Calculated properties

With PBEsol+U, we obtain for a H₂MnOCl₂(100) slab (space group Pnma, orthorhombic) (film 4.4 angstroms in thickness) (remark: doubtful: it includes the strain energy of another functional's geometry) a γ_surf of 0.31 J m⁻².

Calculations on bromine on the tellurium site (6-fold site) in Te₄O₉ (space group R3̄, rhombohedral) (sublattice concentration 1/8) with rev-vdW-DF2 yield a cell spin magnetic moment of 0.991 μB and a largest on-site spin moment of 0.135 μB.